DFT results

We ran r²SCAN on BaRhCu in P-6m2, hexagonal and found that its volume per atom is 23.9 Å³/atom.

We ran r²SCAN on YZr2N3 in P-3m1, trigonal and found that its ρλ along the worst axis is 14.9 ×10⁻¹⁶ Ω m².

We ran r²SCAN on TaV in Cmcm, orthorhombic and found that its average QTAIM charge of Ta is -0.06 e and its average QTAIM charge of V is 0.06 e.

When Zr2Pd9Ag in P4/mmm, tetragonal is calculated with r²SCAN, the intraband plasma frequency is 3.76 eV, the rms band velocity at the Fermi level is 4.87 ×10⁵ m/s, the electrical resistivity times electron MFP is 20.4 ×10⁻¹⁶ Ω m², the minimum plasma frequency is 1.65 eV, the ħω_p (max) is 4.46 eV and the ρλ product along the best axis is 15.2 ×10⁻¹⁶ Ω m².